We ran LDA on a CuInP2S6-type monolayer of CuInP2S6 (at +1% biaxial strain, relaxed from a polar start, dipole pointing up) (remark: the same calculation in r2SCAN+rVV10 missed its lab check) and found that its height of the mobile cation above the layer's middle is 1.362 Å. When a CuInP2S6-type monolayer of CuInP2Se6 (relaxed from a polar start, dipole pointing up) is calculated with PBEsol (remark: the same calculation in r2SCAN+rVV10 missed its lab check), the height of the mobile cation above the layer's middle is 1.298 Å.